The (110) surface of rock-salt MgS (Fm-3m) (9.2 Å film) was studied in PET-OMAD-S (machine-learned potential), where its surface energy equals 1.01 J/m2.
A (001)-oriented surface of NbW2 (I4/mmm) (19.4 Å slab) was studied in PBEsol (remark: doubtful: it includes the strain energy of another functional's geometry), where its surface energy equals 4.63 J/m2.